Computed values

r2SCAN+rVV10 gives CuRbCsP (P21/m, No. 11) a per-atom electron population of the occupied Cs(5p) states of 5.9, a mean energy of the filled cesium 5p states measured from the valence band edge of -10.18 eV, a per-atom electron population of the occupied Rb(4p) states of 6.0, a mean energy of the filled rubidium 4p states measured from the valence band edge of -12.55 eV, a per-atom electron population of the occupied Cu(3d) states of 9.8 and a mean energy of the filled copper 3d states measured from the valence band edge of -2.28 eV.